Computed values

Cd4MgHgBe2Te8 (Imm2, orthorhombic), [001]–[010] shear strain: +3.6%; HSE06 hybrid DFT; theoretical direct band gap: 1.671 eV; direction-averaged hole mass mh (harmonic mean): 0.298 m_0; strain energy per atom: 3.153 meV per atom; stress in shear: 0.888 GPa
Ga2AlN2As (P3m1, trigonal); LDA (VWN); D(E) averaged from about 0.2 eV below to about 0.2 eV above EF: 0.158 states/eV per atom
C9H8BrNO2 (P-1, triclinic), at p = 4 GPa; HSE06+D3; theoretical energy band gap: 2.43 eV
LaMn2Si2N (Cmmm, orthorhombic), -1% uniaxial strain parallel to [100]; DFT (PBEsol); D(E) averaged from about 0.4 eV below to about 0.4 eV above EF: 0.698 states/eV per atom; maximum site-projected spin moment: 1.826 μB; strain energy per atom: 1.233 meV per atom; uniaxial normal stress (compression negative): -2.884 GPa
Ga4SbBi3 (R3m, rhombohedral); r2SCAN meta-GGA; V/N: 31.2 Å3/atom
Rb2GeBr3Cl2I (P1, triclinic), Cm ordering, 40% unlike pairs; DFT (PBEsol); V/N: 31.7 Å3/atom
MoTi2SSe5 (P3m1, trigonal); rev-vdW-DF2; V/N: 20.5 Å3/atom
Ti5Cd3 (Cmmm, orthorhombic); PET-OMat-S (machine-learned potential); V/N: 18.5 Å3/atom
La2NiCu (Amm2, orthorhombic), [100]–[001] shear strain: +4.5%; DFT (PBEsol); D(E) averaged from about 0.2 eV below to about 0.2 eV above EF: 0.971 states/eV per atom; mean carrier speed at the Fermi energy: 2.868 10⁵ m/s; strain energy per atom: 1.950 meV per atom; stress in shear: 0.652 GPa
TiSn2SSe5 (P3m1, trigonal); DFT-LDA (remark: doubtful: the gap is so narrow that the bands may be inverted); direction-averaged hole mass mh (harmonic mean): 0.823 m_0
Cr5Fe (Cmmm); PET-OMat-S (machine-learned potential); V/N: 11.5 Å3/atom
Pb2Ta2O7 (C2/m); SG4; V/N: 18.1 Å3/atom
gamma′-TiCo3, -0.75% uniaxial strain parallel to [111]; DFT-LDA; net magnetic moment μ: 0.00 μ_B/atom
1T-palladium diselenide (P-3m1, trigonal), [0001]–[1-100] shear strain: +3.6%; HSE06 hybrid DFT; D(E) averaged from about 0.2 eV below to about 0.2 eV above EF: 0.294 states/eV per atom; mean carrier speed at the Fermi energy: 4.964 10⁵ m/s; strain energy per atom: 1.458 meV per atom; stress in shear: 0.701 GPa
HfRuGe (Pnma, orthorhombic); DFT-LDA (remark: doubtful: it includes the strain energy of another functional's geometry); ΔE relative to P-62m: 54.84 meV per atom
NaCl-type uranium antimonide; DFT-LDA; net magnetic moment μ: 1.26 μ_B/atom